DFT results

With DFT (r2SCAN), we obtain for the (0001) surface of BiScO3 [R-3] a H2O adsorption energy of -0.48 eV. Calculations on the (110) surface of CeTh7O16 [Fmmm] with DFT (r2SCAN) (remark: with the H2O split) yield a H2O adsorption energy of -0.85 eV. With DFT (r2SCAN), we obtain for a ZnScGaTiO6(100) slab [P-1, No. 2] a H2O adsorption energy of -0.77 eV. Calculations on a Pb2BeSi2O7(110) slab [C2/c, No. 15] with DFT (r2SCAN) yield a H2O adsorption energy of -0.94 eV. Calculations on a CeTh6ZrO16(0001) slab [R-3m, No. 166] with DFT (r2SCAN) yield a H2O adsorption energy of -0.66 eV. With DFT (r2SCAN), we obtain for a Ba2SrO(O2)2(001) slab [I4/mmm, No. 139] a H2O adsorption energy of -0.42 eV. Calculations on a Rh2(TeO3)3(100) slab [Pnma, No. 62] with DFT (r2SCAN) yield a H2O adsorption energy of -1.64 eV. Calculations on an YPaO4(112) slab [I41/amd, No. 141] with DFT (r2SCAN) yield a H2O adsorption energy of -0.73 eV. Calculations on a Zr(TeO3)2(010) slab [P21/c, No. 14] with DFT (r2SCAN) yield a H2O adsorption energy of -0.72 eV. With DFT (r2SCAN), we obtain for an Y2ZnGa2O7(010) slab [Pnnm, No. 58] (remark: with the H2O split) a H2O adsorption energy of -0.88 eV. With DFT (r2SCAN), we obtain for a Ba5Sr2O5(O2)2(12-1) slab [P-1, No. 2] (remark: with the H2O split) a H2O adsorption energy of -1.74 eV. With DFT (r2SCAN), we obtain for the (100) surface of ZnSc3InGa4TiO15 [C2] a H2O adsorption energy of -0.65 eV. Calculations on a CeTi7O16(111) slab [Cm, No. 8] with DFT (r2SCAN) (remark: with the H2O split) yield a H2O adsorption energy of -1.89 eV.